Simulation summary

| Compound | Symmetry | Case | observed | Method | Remark | Result |
|---|---|---|---|---|---|---|
| BaTeSe3 | Pnma, no. 62 | (011)-oriented surface, outermost layer half a plane of Te, subsurface Se | - | r2SCAN+rVV10 | - | γ_surf 0.41 J m-2 |
| SbAsSe3 | P2_1/m, no. 11 | (113)-oriented surface, outermost layer Se, subsurface SbAsSe, Se and Se, from the bulk band edges | - | HSE06 hybrid DFT | - | ionization potential (IP) 5.34 eV |
| ordered Mg0.4Hg0.2Zn0.4Se | I-4m2, no. 119 | neutral V_Mg defect, Mg-rich conditions | - | r2SCAN+rVV10 | - | unrelaxed defect formation energy 5.51 eV; net magnetic moment change Δμ 0.0 μB |
| ordered GaAs0.875P0.125 | F-43m, no. 216 | P_Ga defect, 16e (0.13, 0.13, 0.13) | - | HSE06 hybrid DFT | further charges may be stable | E(1+/2+) - E_VBM 0.70 eV; E_CBM - E(1+/2+) 0.79 eV; E(0/1+) - E_VBM 0.98 eV; E_CBM - E(0/1+) 0.51 eV |
| InNi2Zr2Sb | I-42d, no. 122 | (101)-oriented surface, outermost layer half a plane of Ni, subsurface ZrSb | - | r2SCAN meta-GGA | - | occupied surface-state level above the bulk VBM 0.32 eV; direction-averaged surface stress (tensile positive) 0.8 N/m |
| AgV4O10 | P1 | Ag migration by the vacancy mechanism, charge: 1, path: the easiest | - | r2SCAN+U on a learned potential's paths | - | migration barrier 0.42 eV |
| Sr2BaAs2 | P-3m1, no. 164 | O_As defect | - | r2SCAN+rVV10 with HSE06 band edges | - | spectral width of the emission at T = 300 K (h⁺ capture, initial q = 0) 0.40 eV |
| bixbyite In2O3 | Ia-3 | Zn on In's site next to a vacancy of In | - | HSE06 hybrid DFT | the host may rearrange around Zn_In–v_In(+2); another spin is within 0.1 eV | net spin magnetic moment m_s at defect charge +2 4 μB |
| VO12S3 | P-1, no. 2 | (001)-oriented surface, outermost layer O, subsurface 2 O | - | r2SCAN+rVV10 | The electron affinity lies outside the usual range, so it may be wrong | Δz of surface O (positive away from the slab center) -0.08 Å |
| Hg2P2Se6 | C2/c | Cl on Se's site, site 8f at 0.21 0.11 0.16 | - | r2SCAN+rVV10 with HSE06 band edges | - | E(1−/1+) - E_VBM 1.14 eV; E_CBM - E(1−/1+) 0.75 eV |
| ordered MgSnAs0.5P1.5 | C2, no. 5 | (001)-oriented surface, outermost layer half a plane of As, subsurface Mg, from the bulk band edges | - | HSE06 hybrid DFT | - | electron affinity (EA) 3.17 eV |
| K2ZnSbS4H | P-1, no. 2 | N_S defect, 2i site at (0.01, 0.8, 0.29) | - | HSE06 hybrid DFT | - | E(1−/0) - E_VBM 1.34 eV; E_CBM - E(1−/0) 2.35 eV |
| rutile GeO2 | P4_2/mnm, no. 136 | nearest-neighbor As_Ge–V_Ge pair | - | HSE06 hybrid DFT | As_Ge–v_Ge can rearrange into a lower defect; v_Ge can rearrange into a lower defect | pairing energy (positive = bound) for As_Ge^{1+} + V_Ge^{3-} ⇌ (As_Ge–V_Ge)^{2-} 1.62 eV |
| ordered Mg0.25Cd0.75Te | P-43m, no. 215 | Cd_Te defect, Δμ at the growth limit of lowest defect ΔH_f | - | r2SCAN+rVV10 with HSE06 band edges | further charges may be stable | defect formation energy at mid-gap 2.33 eV |
| In2Se3 | Imm2, no. 44 | Zn_In defect | - | r2SCAN+rVV10 with HSE06 band edges | further charges may be stable | ZPL energy for electron capture by the 0 charge state 0.62 eV; lattice relaxation energy for electron capture by the 0 charge state 0.47 eV; average phonon energy ⟨ħω⟩ for electron trapping at a defect of charge 0 15 meV; S (Huang–Rhys, lower bound) for e⁻ capture at q = 0 30.3; classical energy barrier to non-radiative electron capture by the defect in charge state 0 0.01 eV |
| Fe5Al2Si | I4/mmm | (001) surface, ending in 2 Fe over FeSi | - | r2SCAN meta-GGA | - | WF 3.94 eV |
| C | Fd-3m | interstitial H, in the growth that favours it most | - | r2SCAN with HSE06 band edges | - | formation energy at the VBM for charge state +1 4.12 eV; formation energy at the VBM for charge state 0 5.66 eV; formation energy at the VBM for charge state -1 9.61 eV |
| Sr2OCN2 | R-3m, no. 166 | Mn_Sr defect | - | HSE06 hybrid DFT | further charges may be stable | E(1+/2+) - E_VBM 0.27 eV; E_CBM - E(1+/2+) 4.64 eV; E(0/1+) - E_VBM 1.29 eV; E_CBM - E(0/1+) 3.62 eV; E(1−/0) - E_VBM 4.47 eV; E_CBM - E(1−/0) 0.44 eV |
| NiBi3 | Pnma | dilute Al solute | - | r2SCAN+rVV10 | it replaces Bi | solution energy referenced to the solute chemical potential at saturation 1.51 eV; solute relaxation volume -3.0 Å³ per solute atom |
| HoNaRb2F6 | I4/m, no. 87 | O_F defect, Wyckoff position 4e (0, 0, 0.26), at the chemical potential limit most favorable to the defect | - | r2SCAN with HSE06 band edges | - | formation energy at the VBM for charge state +2 -1.07 eV; formation energy at the VBM for charge state +1 -0.33 eV; formation energy at the VBM for charge state 0 1.71 eV; formation energy at the VBM for charge state -1 6.42 eV |
| SnO | P4/nmm, no. 129 | F–vacancy pair moving on the O sublattice, tetragonal, q = +1 | - | HSE06 hybrid DFT | - | migration energy for two-dimensional diffusion in the (0 0 1) plane 1.50 eV; highest solute-jump saddle-point energy E_sp 1.50 eV |
| CdGeN2 | Pna2_1, no. 33 | (010)-oriented surface, outermost layer N, subsurface CdGe | - | r2SCAN meta-GGA | - | occupied surface-state level above the bulk VBM 0.20 eV; direction-averaged surface stress (tensile positive) -0.5 N/m |
| In6PtGe2O9 | Fm-3m, no. 225 | O_i defect | - | r2SCAN with HSE06 band edges | - | E(2+/3+) - E_VBM 0.22 eV; E_CBM - E(2+/3+) 2.33 eV; E(1+/2+) - E_VBM 0.76 eV; E_CBM - E(1+/2+) 1.79 eV; E(0/1+) - E_VBM 0.85 eV; E_CBM - E(0/1+) 1.69 eV |
| Cd2BeO3 | Cmc21 | Be vacancy, in the growth that favours it most | - | r2SCAN with HSE06 band edges | further charges may be stable | defect formation energy at mid-gap 3.83 eV |
| Bi2MnSr | I4/mmm, no. 139 | dilute Mo solute | - | r2SCAN+rVV10 | it replaces Mn; with a chemical potential of -0.19 eV for the replaced atom | enthalpy of dissolution of the solute from its elemental form 1.62 eV |
| 10H-SiC | P3m1 | As on Si's site, site 1c at 2/3 1/3 0.7 | SiC (4H, P63mc): defect level below the conduction band 127 meV (for As, donor, cubic site) | HSE06 hybrid DFT | - | E(0/1+) - E_VBM 2.84 eV; E_CBM - E(0/1+) 0.07 eV |
| GaZnSr3 | Cmcm, no. 63 | - | - | r2SCAN+rVV10 | - | monolayer thickness t (top to bottom atomic plane) 7.45 Å; layer-to-layer distance in the crystal 10.96 Å; shortest interatomic distance between layers 4.43 Å |
| C10H15CaNO9P2 | P-1, no. 2 | (001)-oriented surface, outermost layer H, subsurface O | - | r2SCAN+rVV10 | - | occupied surface-state level above the bulk VBM 0.19 eV; direction-averaged surface stress (tensile positive) 0.5 N/m |
| Na4Be2SnSi6O18·2H2O | C2/c, no. 15 | (100)-oriented surface, outermost layer half a plane of Be, subsurface 2 O, from the bulk band edges | - | r2SCAN meta-GGA | - | ionization potential (IP) 7.21 eV |
| sinoite (Si2N2O) | - | nearest-neighbor C_N–P_Si pair | - | HSE06 hybrid DFT | shallow levels aren't counted | most positive stable net charge 1 e; lowest stable q -2 e |
| WRb2O4 | C2/m, no. 12 | Cl_O defect, Wyckoff position 8j (0.14, 0.27, 0.08), chemical potential limit giving the lowest defect formation energy | - | r2SCAN with HSE06 band edges | further charges may be stable | formation energy at the VBM for charge state +1 -1.30 eV; formation energy at the VBM for charge state 0 2.84 eV; formation energy at the VBM for charge state -1 7.94 eV |
| Ga4CuPtSc2 | Amm2, no. 38 | (102)-oriented surface, outermost layer half a plane of Sc, subsurface Sc and Ga | - | r2SCAN meta-GGA | - | WF 3.15 eV |